Simulation summary

* RaAuTeF in P4/nmm: HSE06 hybrid DFT calculated band gap 1.27 eV
* Cs3RbAu2HCl in Pm: HSE06 hybrid DFT volume 43.7 Å³/atom
* InAgPdCo in Pmmm, No. 47, +1.5% shear deformation between [001] and [010]: r2SCAN meta-GGA (remark: without LO-TO splitting) highest zone-center phonon 196 cm-1
* GeS2 in P4_2/nmc, No. 137: r2SCAN+D3(BJ) calculated smallest direct gap 1.786 eV